Calculated properties

r2SCAN + defect scattering theory gives Cl substituting for Mo in an off-center position in AlMo₃ [Pm3̄n, cubic] (remark: not checked against measurements) a residual resistivity per atomic percent in the dilute limit of 38.2 μΩ cm per at.%.